First-principles data

Compound	Space group	Case	Functional	Ionization potential [eV]
MnF₃ (manganese(III) fluoride)	C2/c, #15	(100) surface plane, terminated by half a layer of F, with F and Mn beneath, from the bulk band edges	r²SCAN+U	8.02